1. GaIn$_{2}$N$_{6}$Sc$_{3}$ (space group C2/m, No. 12), (100) slab, film 4.8 angstroms in thickness: SevenNet-l3i5 (machine-learned potential) surface energy γ 1.73 J m-2
2. ordered Sn$_{0.25}$Si$_{0.75}$ (space group R3m, No. 160), (11$\bar{2}$0) slab, H-terminated 4.1 Å slab: HSE06@PBE valence band maximum below the vacuum level 5.46 eV
3. Fe$_{2}$MnNi$_{3}$ (space group P2/m, No. 10): DFT-PBEsol net magnetic moment μ 1.47 μB/atom
4. ordered PbSe$_{0.5}$Te$_{0.5}$ (space group R$\bar{3}$m, No. 166), $\mathrm{Cl_{Se}}$ center, substituted fraction x = 1/7: DFT-PBEsol lattice parameter a 4.448 angstrom, unit-cell parameter c 21.80 angstrom, average distance from the impurity site to the 6 nearest atoms 3.190 angstrom, per-atom volume change ΔV/V$_{0}$ 0.367 %